{"formula": "triclinic Ga₂GeO₅", "sg": "P1̄, No. 2", "xc": "r²SCAN", "G-modulus [GPa]": 85, "Young's modulus of elasticity [GPa]": 217}
{"formula": "monoclinic Cu₂CdSiTe₂S₂", "sg": "C2, No. 5", "xc": "r²SCAN+rVV10", "G-modulus [GPa]": 26, "Young's modulus of elasticity [GPa]": 70}
{"formula": "trigonal BaCu₂GeSe₄", "sg": "P3₁21, No. 152", "xc": "r²SCAN+rVV10", "G-modulus [GPa]": 27, "Young's modulus of elasticity [GPa]": 70}
{"formula": "tetragonal AgPN₂", "sg": "I4̄2d, No. 122", "xc": "r²SCAN", "G-modulus [GPa]": 89, "Young's modulus of elasticity [GPa]": 231}
{"formula": "wurtzite boron monophosphide", "sg": "P6₃mc, No. 186", "xc": "r²SCAN+rVV10", "G-modulus [GPa]": 175, "Young's modulus of elasticity [GPa]": 391, "measured": "BP (F-43m): shear modulus = 136 GPa, Young's modulus = 324 GPa"}
{"formula": "Zn2TeSe", "sg": "R3m", "xc": "r²SCAN+rVV10", "G-modulus [GPa]": 27, "Young's modulus of elasticity [GPa]": 70}
{"formula": "Y4Mg3Sn", "sg": "R-3m", "xc": "r²SCAN", "G-modulus [GPa]": 31, "Young's modulus of elasticity [GPa]": 78}
{"formula": "Li4Co3Ti3Nb2O16", "sg": "Cm", "xc": "r²SCAN+U", "G-modulus [GPa]": 64, "Young's modulus of elasticity [GPa]": 165}
{"formula": "SrNi2V2O8", "sg": "I41cd", "xc": "r²SCAN+U", "G-modulus [GPa]": 52, "Young's modulus of elasticity [GPa]": 132}
{"formula": "rhombohedral SrGe(BO₃)₂", "sg": "R3̄, No. 148", "xc": "r²SCAN", "G-modulus [GPa]": 63, "Young's modulus of elasticity [GPa]": 163}
{"formula": "orthorhombic intermetallic HfIr₂", "sg": "Cmmm, No. 65", "xc": "r²SCAN", "G-modulus [GPa]": 130, "Young's modulus of elasticity [GPa]": 336}
{"formula": "tetragonal Mg₃HgSe₄ (magnesium mercury selenide)", "sg": "I4̄2m, No. 121", "xc": "r²SCAN+rVV10", "G-modulus [GPa]": 16, "Young's modulus of elasticity [GPa]": 43}
{"formula": "hexagonal MnCoGe (manganese cobalt germanide)", "sg": "P6₃mc, No. 186", "xc": "r²SCAN", "G-modulus [GPa]": 61, "Young's modulus of elasticity [GPa]": 158}
{"formula": "ScHf2Sn", "sg": "P4/mmm", "xc": "r²SCAN", "G-modulus [GPa]": 46, "Young's modulus of elasticity [GPa]": 119}
{"formula": "CsLaCdTe3", "sg": "Cmcm", "xc": "r²SCAN+rVV10", "G-modulus [GPa]": 12, "Young's modulus of elasticity [GPa]": 29}
{"formula": "rhombohedral MgScTi(PO₄)₃", "sg": "R3c, No. 161", "xc": "r²SCAN+U", "G-modulus [GPa]": 59, "Young's modulus of elasticity [GPa]": 152}